Simulation summary

Compound & System & Functional & Remark & d$_{min}$(Cl–O), q = +5 [angstrom] \\
\hline
rutile (titanium dioxide) & Cl in an interstitial position (Cl$_\text{i}$) & r²SCAN & the guest may have taken a host atom's site & 1.49 \\